Simulation summary

With r2SCAN meta-GGA, we obtain for ordered Hf0.375Ti0.625N (P2/m, monoclinic) ((001) in-plane biaxial strain of +1%) a unit cell dimension a of 5.405 angstrom, a b-axis length of 3.119 angstrom, a cell length c of 10.10 angstrom, a D_calc of 8.789 g cm⁻³, a mean nearest-neighbor separation of 2.159 angstrom and a minimum distance from Ti to its nearest neighbors of 2.120 angstrom.
With GGA-PBEsol, we obtain for VNbO4 (P-4m2, tetragonal) (pressurized to 4 GPa) a unit cell dimension a of 3.404 angstrom, a cell length c of 4.976 angstrom, a D_calc of 5.987 g cm⁻³, a mean nearest-neighbor separation of 1.961 angstrom and an average distance from the V site to its 4 nearest neighbors of 1.968 angstrom.
With GGA-PBE, we obtain for a 2D sheet of gallium(II) telluride (GaTe) a unit cell dimension a of 4.128 angstrom, a mean nearest-neighbor separation of 2.589 angstrom, a thickness between the outermost atoms of 5.025 angstrom, a minimum distance from Ga to its nearest neighbors of 2.475 angstrom and a distance from Ga to its farthest first-shell neighbor of 2.703 angstrom.
With GGA-PBE, we obtain for CoAg3 (P-6m2) a unit cell dimension a of 2.825 angstrom, a cell length c of 9.387 angstrom, a D_calc of 9.792 g cm⁻³, a mean nearest-neighbor separation of 2.766 angstrom, a minimum distance from Ag to its nearest neighbors of 2.747 angstrom and a distance from Ag to its farthest first-shell neighbor of 2.971 angstrom.